gallium(III) phosphide (GaP) [F-43m], in tension along [110], other stresses relaxed / DFT (r2SCAN) / d(Ga–P) of the most stretched bond at tensile strain ε = 0% 2.361 Å / d(Ga–P) of the most stretched bond at tensile strain ε = 1% 2.369 Å / d(Ga–P) of the most stretched bond at tensile strain ε = 2.5% 2.382 Å / d(Ga–P) of the most stretched bond at tensile strain ε = 5% 2.406 Å / d(Ga–P) of the most stretched bond at tensile strain ε = 7.5% 2.431 Å / d(Ga–P) of the most stretched bond at tensile strain ε = 10% 2.459 Å